Relaxed structures from a DFT study of these cases:
- a 2-atom Al cluster on bare TiC(100)
- a single Al adatom on bare TiC(100)
- a 3-atom Al cluster on bare TiC(100)
- a 4-atom Al cluster on bare TiC(100)
- a 5-atom Al cluster on bare TiC(100)
- a 6-atom Al cluster on bare TiC(100)

They can include metastable forms and reference structures, such as a clean host or a free molecule. Learned potentials proposed many of the starting structures, and made any amorphous part.

A slab (Al6C52Ti52), relaxed in PBEsol with the first 52 atoms held:
110
Lattice="11.0156 0 0 0 11.0156 0 0 0 25" pbc="T T F"
C 0 0 2
Ti 2.118 0.424 2
C 4.237 0.847 2
Ti 6.355 1.271 2
C 8.474 1.695 2
Ti 10.592 2.118 2
C 1.695 2.542 2
Ti 3.813 2.966 2
C 5.932 3.389 2
Ti 8.05 3.813 2
C 10.168 4.237 2
Ti 1.271 4.66 2
C 3.389 5.084 2
Ti 5.508 5.508 2
C 7.626 5.932 2
Ti 9.745 6.355 2
C 0.847 6.779 2
Ti 2.966 7.202 2
C 5.084 7.626 2
Ti 7.202 8.05 2
C 9.321 8.474 2
Ti 0.424 8.897 2
C 2.542 9.321 2
Ti 4.66 9.745 2
C 6.779 10.168 2
Ti 8.897 10.592 2
Ti 0 0 4.16
C 2.118 0.424 4.16
Ti 4.237 0.847 4.16
C 6.355 1.271 4.16
Ti 8.474 1.695 4.16
C 10.592 2.118 4.16
Ti 1.695 2.542 4.16
C 3.813 2.966 4.16
Ti 5.932 3.389 4.16
C 8.05 3.813 4.16
Ti 10.168 4.237 4.16
C 1.271 4.66 4.16
Ti 3.389 5.084 4.16
C 5.508 5.508 4.16
Ti 7.626 5.932 4.16
C 9.745 6.355 4.16
Ti 0.847 6.779 4.16
C 2.966 7.202 4.16
Ti 5.084 7.626 4.16
C 7.202 8.05 4.16
Ti 9.321 8.474 4.16
C 0.424 8.897 4.16
Ti 2.542 9.321 4.16
C 4.66 9.745 4.16
Ti 6.779 10.168 4.16
C 8.897 10.592 4.16
Ti 2.122 0.414 6.26
C 4.236 0.842 6.321
Ti 6.351 1.268 6.274
C 8.476 1.695 6.287
Ti 10.607 2.121 6.277
C 1.701 2.542 6.283
Ti 3.823 2.971 6.27
C 5.937 3.392 6.314
Ti 8.043 3.822 6.265
C 10.17 4.243 6.281
Ti 1.274 4.671 6.258
C 3.381 5.089 6.306
Ti 5.507 5.516 6.273
C 7.62 5.931 6.302
Ti 9.741 6.366 6.262
C 0.852 6.77 6.303
Ti 2.966 7.196 6.277
C 5.081 7.624 6.296
Ti 7.198 8.05 6.272
C 9.316 8.477 6.299
Ti 0.43 8.884 6.264
C 2.544 9.327 6.31
Ti 4.653 9.742 6.282
C 6.781 10.168 6.317
Ti 8.895 10.581 6.265
C 0.006 11.01 6.281
Ti 8.484 1.695 8.294
Ti 1.776 2.562 8.302
Ti 10.136 4.319 8.305
Ti 0.002 10.924 8.307
Ti 4.234 0.843 8.381
C 3.84 2.984 8.439
Ti 5.908 3.429 8.362
Ti 3.406 5.096 8.37
Ti 7.612 5.966 8.36
C 9.734 6.389 8.438
Ti 0.844 6.794 8.364
Ti 5.076 7.624 8.352
Ti 9.322 8.444 8.354
C 0.432 8.856 8.441
Ti 2.546 9.291 8.37
Ti 6.76 10.122 8.368
C 6.34 1.268 8.511
C 5.496 5.518 8.468
C 2.968 7.21 8.47
C 7.194 8.041 8.464
C 4.662 9.727 8.468
C 2.115 0.429 8.638
C 10.622 2.124 8.624
C 8.062 3.843 8.566
C 1.268 4.651 8.638
C 8.918 10.572 8.568
Al 1.014 1.083 10.332
Al 0.502 3.624 10.332
Al 9.401 0.312 10.438
Al 8.796 3.328 10.437
Al 6.686 1.335 10.457
Al 8.286 1.658 12.406
